* thortveitite-type Ca2As2O7: DFT-HSE06 electronic dielectric constant 2.75, lowest optical phonon frequency ω_opt(Γ) -23 cm-1, highest Γ-point phonon frequency including LO–TO splitting 1010 cm-1
* orthorhombic Th2Cs2S5 (Cmce): DFT-r2SCAN electronic dielectric constant 5.39
* chalcopyrite GaCuS2: DFT-r2SCAN electronic dielectric constant 7.42, lowest optical phonon frequency ω_opt(Γ) 84 cm-1, highest Γ-point phonon frequency including LO–TO splitting 389 cm-1 [experiment: electronic permittivity 6.15 (chalcopyrite)]
* Cd2ZnS3 (Imm2): DFT-r2SCAN electronic dielectric constant 5.51, lowest optical phonon frequency ω_opt(Γ) 52 cm-1, highest Γ-point phonon frequency including LO–TO splitting 325 cm-1, average frequency ω_avg of the polar lattice vibrations 240 cm-1
* rhombohedral Bi3AsTe6 (R3m): DFT-r2SCAN electronic dielectric constant 29.28
* monoclinic SrVO6P (P21/c): DFT-r2SCAN electronic dielectric constant 3.46, lowest optical phonon frequency ω_opt(Γ) 61 cm-1, highest Γ-point phonon frequency including LO–TO splitting 1168 cm-1
* monoclinic TaDySr2O6 (P21/c): DFT-r2SCAN electronic dielectric constant 4.06
* orthorhombic Sc3O4Cl (Cmcm): DFT-r2SCAN electronic dielectric constant 4.09, lowest optical phonon frequency ω_opt(Γ) 28 cm-1, highest Γ-point phonon frequency including LO–TO splitting 733 cm-1
* LaGeS3 (P21/c): r²SCANh electronic dielectric constant 6.00, lowest optical phonon frequency ω_opt(Γ) 64 cm-1, highest Γ-point phonon frequency including LO–TO splitting 437 cm-1
* Y2ZrO5 (Pnma): DFT-r2SCAN electronic dielectric constant 4.67, lowest optical phonon frequency ω_opt(Γ) 76 cm-1, highest Γ-point phonon frequency including LO–TO splitting 674 cm-1
* tetragonal rutile SnO2: r²SCANh electronic dielectric constant 3.89, lowest optical phonon frequency ω_opt(Γ) 125 cm-1, highest Γ-point phonon frequency including LO–TO splitting 782 cm-1 [experiment: electronic permittivity 3.92 (rutile, low temperature)]
* monoclinic CuBSeS (Cc): r²SCANh electronic dielectric constant 7.66, lowest optical phonon frequency ω_opt(Γ) 89 cm-1, highest Γ-point phonon frequency including LO–TO splitting 668 cm-1
* ZnSn(BO3)2 (R-3): r²SCANh electronic dielectric constant 3.34, lowest optical phonon frequency ω_opt(Γ) 170 cm-1, highest Γ-point phonon frequency including LO–TO splitting 1423 cm-1
* orthorhombic Ti3GeO8 (Amm2): r²SCANh electronic dielectric constant 5.61, lowest optical phonon frequency ω_opt(Γ) 109 cm-1, highest Γ-point phonon frequency including LO–TO splitting 855 cm-1
* triclinic CuPbAsO4 (P-1): r²SCANh electronic dielectric constant 3.97, lowest optical phonon frequency ω_opt(Γ) 51 cm-1, highest Γ-point phonon frequency including LO–TO splitting 887 cm-1
* monoclinic Zn2Si2As3P (C2): HSEsol electronic dielectric constant 9.97, lowest optical phonon frequency ω_opt(Γ) 85 cm-1, highest Γ-point phonon frequency including LO–TO splitting 491 cm-1
* tetradymite (Bi2Te2S): DFT-r2SCAN electronic dielectric constant 17.08
* tetragonal Os2Ge3 (P-4c2): DFT-r2SCAN electronic dielectric constant 20.96, lowest optical phonon frequency ω_opt(Γ) -20 cm-1, highest Γ-point phonon frequency including LO–TO splitting 340 cm-1
* trigonal Nb2Ba4O9 (P321): DFT-HSE06 electronic dielectric constant 3.62, lowest optical phonon frequency ω_opt(Γ) 53 cm-1, highest Γ-point phonon frequency including LO–TO splitting 811 cm-1
* tetragonal SnIn2ZnP4 (I-42m): DFT-r2SCAN electronic dielectric constant 10.15, lowest optical phonon frequency ω_opt(Γ) 77 cm-1, highest Γ-point phonon frequency including LO–TO splitting 354 cm-1, maximum principal static relative permittivity 12.82
* monoclinic NiCu2SiO5 (C2/m): HSE06, on the structure from r²SCAN+U electronic dielectric constant 3.63
* orthorhombic Bi24Sb2O41 (P222): DFT-r2SCAN electronic dielectric constant 5.59, lowest optic-mode frequency ω_opt,min 23 cm-1, highest Γ-point phonon frequency including LO–TO splitting 716 cm-1
* triclinic V4MgCu3O14 (P1): HSE06, on the structure from r²SCAN+U electronic dielectric constant 3.85
* orthorhombic SiSe (Cmc21): r²SCANh electronic dielectric constant 6.47, lowest optical phonon frequency ω_opt(Γ) 56 cm-1, highest Γ-point phonon frequency including LO–TO splitting 530 cm-1
* Cu2ZnSiTe4 (I-4): DFT-r2SCAN electronic dielectric constant 10.97
* B1 CaTe: PBE0 electronic dielectric constant 5.69, lowest optical phonon frequency ω_opt(Γ) 155 cm-1, highest Γ-point phonon frequency including LO–TO splitting 220 cm-1
* LaBi4Fe5O15 (P1): HSE06, on the structure from r²SCAN+U electronic dielectric constant 6.15
* beta-VO5S (Pnma): HSE06, on the structure from r²SCAN+U electronic dielectric constant 3.24
* orthorhombic Mn3Co2O8 (Pmn21): PBEsol+U, on the structure from r²SCAN+U electronic dielectric constant 8.34
* monoclinic SbO5P (C2/c): DFT-r2SCAN electronic dielectric constant 3.06
* Li4TiO4 (Cmcm): DFT-r2SCAN electronic dielectric constant 3.10
* monoclinic Ga2Cu2Te3S (C2): HSEsol electronic dielectric constant 8.95, lowest optical phonon frequency ω_opt(Γ) 63 cm-1, highest Γ-point phonon frequency including LO–TO splitting 344 cm-1